Computed values

formula & case & method & remark & result \\
\hline
amorphous In-Ga-Zn-O (In:Ga:Zn = 4:2:3) & In atom (bonded to 5 O at 2.06 to 2.25 Å), quenched structure 6, no defects & LAK on r2SCAN geometries & such values missed their lab check, which had only other elements; a learned potential made the glass & quadrupole coupling C_Q of ¹¹⁵In 144 MHz \\
polar orthorhombic (Pca21) ZrO2 & (001) film at -1% biaxial strain, uniform polarization reversal through the tetragonal structure & r2SCAN meta-GGA & the same calculation in r2SCAN+rVV10 missed its lab check; real films switch at far lower fields & intrinsic coercive field from the path's steepest slope (forward) 11.3 MV/cm; intrinsic coercive field from the path's steepest slope (backward) 10.9 MV/cm \\
monoclinic hafnium oxide & hydrogen-tin pair (H$_\text{i}$–Sn$_\text{Hf}$), charge 0, spin 1/2, about C1 symmetry, nucleus: O with 3 Hf at 2.12 to 2.20 Å and 1 Sn at 2.24 Å, 2.24 Å from the atom with the most spin & HSE06 hybrid DFT & this charge is never the stable one & net p spin on the atom (in its PAW sphere) 0.064 electrons \\
dissociation of adsorbed CHCC into adsorbed CH and C2 on the Al-terminated Al$_{3}$Ti(110) surface & - & RPBE//rev-vdW-DF2 & - & activation barrier from the adsorbed reactant 1.75 eV \\